DFT results

[r2SCAN] Y6C3Se2S (C2/m): mean distance from S to its 6 nearest neighbours = 2.869 Å, mean distance from Se to its 6 nearest neighbours = 2.902 Å